## Cu2Ti3W(PO4)6 (P1)
r2SCAN+U results
distance to the next valence band of its spin: 0.06 eV
distance to the valence top of the other spin: 0.03 eV

## AgPdZr₂F₁₁ (C2/m)
DFT (r2SCAN) results
distance to the next valence band of its spin: 0.00 eV